* amorphous-phase InGaZnO<sub>4</sub>, one Kr atom, at one cell's bottleneck, centred 0.84 Å from the nearest atom of the undisturbed glass, closest contact Kr to Zn 2.53 Å: PBE0-D3(BJ) on r2SCAN+rVV10 geometries (remark: not checked against measurements; a learned potential made the glass; bonds of the glass change; the gas only turns or shifts at the saddle; one of the path's saddles is unconfirmed, so the barrier may be too low; a lower path may be missing) activation energy of permeability (peak of the lowest-barrier path across the glass, gas-phase reference) 5.03 eV, E<sub>a</sub> for diffusion (highest transition state on the easiest route through the glass vs. the most stable site) 2.85 eV
* amorphous Si<sub>36</sub>F<sub>8</sub>O<sub>68</sub> representing fluorosilicate glass (SiOF) with 7 at.% F, one Xe atom, at one cell's bottleneck, in a ring of 10 Si and 10 O atoms, centred 1.55 Å from the nearest atom of the undisturbed glass, closest contact Xe to F 2.80 Å: r2SCAN+rVV10 (remark: not checked against measurements; the glass is a bond-switching model) activation energy of permeability (peak of the lowest-barrier path across the glass, gas-phase reference) 2.12 eV, E<sub>a</sub> for diffusion (highest transition state on the easiest route through the glass vs. the most stable site) 2.39 eV, ZPE-corrected minus uncorrected permeation barrier 0.01 eV
* amorphous-phase Al<sub>2</sub>SiO<sub>5</sub>, one Ne atom, at one cell's bottleneck, in a ring of 3 Al, 3 Si and 6 O atoms, centred 1.65 Å from the nearest atom of the undisturbed glass, closest contact Ne to O 2.29 Å: PBE0-D3(BJ) on r2SCAN+rVV10 geometries (remark: not checked against measurements; a learned potential made the glass; bonds of the glass change) activation energy of permeability (peak of the lowest-barrier path across the glass, gas-phase reference) 1.11 eV, E<sub>a</sub> for diffusion (highest transition state on the easiest route through the glass vs. the most stable site) 1.19 eV
* amorphous-phase Nb<sub>2</sub>O<sub>5</sub>, one H2O molecule, at one cell's bottleneck, in a ring of 5 Nb and 5 O atoms, centred 1.65 Å from the nearest atom of the undisturbed glass, closest contact H to O 2.17 Å: r2SCAN on r2SCAN+rVV10 geometries (remark: not checked against measurements; a learned potential made the glass; bonds of the glass change; for the intact gas, which may also react with the glass; one of the path's saddles is unconfirmed, so the barrier may be too low; a lower path may be missing) activation energy of permeability (peak of the lowest-barrier path across the glass, gas-phase reference) 0.67 eV, E<sub>a</sub> for diffusion (highest transition state on the easiest route through the glass vs. the most stable site) 1.33 eV
* amorphous-phase TiSi<sub>2</sub>O<sub>6</sub>, one CH4 molecule, at one cell's bottleneck, in a ring of 1 Ti, 5 Si and 6 O atoms, centred 1.81 Å from the nearest atom of the undisturbed glass, closest contact H to O 2.07 Å: r2SCAN+rVV10 (remark: not checked against measurements; a learned potential made the glass) activation energy of permeability (peak of the lowest-barrier path across the glass, gas-phase reference) 1.84 eV, E<sub>a</sub> for diffusion (highest transition state on the easiest route through the glass vs. the most stable site) 2.17 eV, ZPE-corrected minus uncorrected permeation barrier 0.17 eV
* amorphous-phase Al<sub>3</sub>O<sub>3</sub>N, one N2 molecule: r2SCAN+rVV10 (remark: not checked against measurements; a learned potential made the glass; for the intact gas, which may also react with the glass; in some cells the gas is partly an ion, which semilocal DFT favours, or one of the path's saddles is unconfirmed, so the barrier may be too low, or a lower path may be missing) median permeation barrier over 5 cells (highest point on the lowest-barrier path through the glass, relative to the free gas) 4.91 eV, activation energy for permeation with ZPE correction (peak of the most favourable route through the glass, measured from the free gas, median across 5 cells) 4.99 eV, activation energy for diffusion, from the most stable site to the top of the easiest path through the glass (median of 5 cells) 3.15 eV, ZPE-corrected diffusion barrier (highest point on the lowest-barrier path through the glass, relative to the most stable site, median of 5 cells) 3.16 eV
* amorphous-phase GeSe<sub>2</sub>, one Xe atom: r2SCAN on r2SCAN+rVV10 geometries (remark: not checked against measurements; a learned potential made the glass; in some cells what the saddle joins is unconfirmed, or counted from a lower form of the glass, or the top is approximate, as no saddle converged) median permeation barrier over 5 cells (highest point on the lowest-barrier path through the glass, relative to the free gas) 1.61 eV, activation energy for diffusion, from the most stable site to the top of the easiest path through the glass (median of 5 cells) 1.33 eV
* porous OSG low-k dielectric (SiCOH) with Si:CH3 = 3:2 (represented by Si<sub>27</sub>C<sub>18</sub>O<sub>45</sub>H<sub>54</sub>), one NO molecule, at one cell's bottleneck, centred 3.03 Å from the nearest atom of the undisturbed glass, closest contact O to H 2.99 Å: r2SCAN on r2SCAN+rVV10 geometries (remark: not checked against measurements; the glass is a bond-switching model; the search can miss sites where the gas takes an electron or reacts; a lower path may be missing; the top is approximate, as no saddle converged) activation energy of permeability (peak of the lowest-barrier path across the glass, gas-phase reference) -0.03 eV, E<sub>a</sub> for diffusion (highest transition state on the easiest route through the glass vs. the most stable site) 0.06 eV